Q: What does r²SCAN give for intermetallic TiNb<sub>4</sub>V (P-1)?
A: The magnetization M is 0.00 μ_B/atom.

Task: estimate the r²SCAN result for the potassium sodium americium oxide K<sub>3</sub>NaAm<sub>2</sub>O<sub>6</sub> (C2/c).
Answer: magnetization M 0.83 μ_B/atom